transition-state theory on HSE06//r2SCAN+rVV10 with r2SCAN+rVV10's prefactor run on isolated W atom on Cl–Si(111) with one Cl bonded to every outermost Si atom (remark: the same calculation in r2SCAN+rVV10 missed its lab check on barriers; assumes that the spin changes freely along the path) finished: rate per path of hopping in the easiest direction (25 °C) = 5.6e-21 s⁻¹, rate per path of hopping in the easiest direction (100 °C) = 2.3e-14 s⁻¹, rate per path of hopping in the easiest direction (250 °C) = 8.4e-07 s⁻¹, rate per path of hopping in the easiest direction (400 °C) = 0.013 s⁻¹
ωB97X-D3(BJ) run on gaseous RuCl2(CO), name: carbonyldichlororuthenium finished: Ru-Cl distance (center to ligand) = 2.250 Å, Ru-C distance = 1.816 Å, C-Ru-Cl angle = 97 degrees, Cl-Ru-Cl angle = 165 degrees
r2SCAN+rVV10 run on Pca2_1 HfO₂ (111) slab in vacuum (8 cation layers), polar along c, F⁻ addition (positive face) paired with O-to-F exchange (negative face), 1 of each per cell, in-plane area 45 Å² (remark: not checked against measurements) finished: mean bond length in cation layer 7 (counted from the polarization's positive face) = 2.130 Å, mean bond length in cation layer 8 (counted from the polarization's positive face) = 2.105 Å
DFT (r2SCAN) run on ZnO (P63mc) with H on 6.25% of the O sites (2.6×10²¹ cm⁻³), periodic array of neutral dopants, at the undoped r2SCAN lattice, site symmetry 3m, no spin-orbit coupling (remark: not checked against measurements; another form is close in energy, and other methods may prefer it) finished: shift on doping of the lowest level into which the valence band edge splits = -0.563 eV, spectral weight of the lowest level into which the valence band edge splits = 8 %, shift on doping of the second-lowest level into which the valence band edge splits = -0.048 eV, spectral weight of the second-lowest level into which the valence band edge splits = 77 %
transition-state theory on rev-vdW-DF2//r2SCAN+rVV10 run on amorphous Al₂O₃ with 7.2 OH/nm², reaction triazole → C2H2N3* + H* (by N-H scission; triazole = 1,2,4-triazole), at a gas pressure of 10 Pa, in a 1.11 nm² simulation cell (remark: this method missed its lab check on sticking probabilities; includes a surface proton's move; one patch of a glass that a learned potential made; other bonds change too; the slab has a lower form; with estimated vibrations) finished: log10 of the rate constant of the reaction from the adsorbed state in s⁻¹ (250 °C) = 4.4
DFT (r2SCAN) run on amorphous InGaZnO4 of low density (4.75 g/cm³), O atom (bonded to 2 In and 1 Ga; 3.07 Å from the defect) at an O vacancy (charge +2; the missing O was bonded to 3 In and 1 Ga; nearest metals In at 2.4 Å, In at 2.6 Å, Ga at 2.7 Å, In at 3.0 Å and Zn at 3.6 Å) (remark: such values missed their lab check; a learned potential made the glass; the structure isn't a minimum in HSE06; includes a lasting rearrangement of the glass) finished: quadrupole coupling C_Q of ¹⁷O = 2.78 MHz, field-gradient asymmetry η = 0.39
LC-ωPBE-D3(BJ)/SMD//B3LYP-D4 run on the aqueous reaction HF + SiH2(SiH3)2 → SiH2F(SiH3) + SiH4, undissociated molecules at 1 mol/L in pure water, no explicit solvent (remark: checked against only a few measurements; the continuum hydrates HF too weakly) finished: Gibbs energy of reaction at 25 °C = -89.7 kJ/mol
r2SCAN+rVV10 run on clean Rh(111), reaction OH* → O* + H* (ligand's decomposition on a metal; following H2O → OH* + H), surface cell area 0.99 nm² (remark: r2SCAN+rVV10's magnetism here may be an artefact) finished: zero-point correction to the activation barrier = -0.20 eV, zero-point correction to the reaction energy = -0.11 eV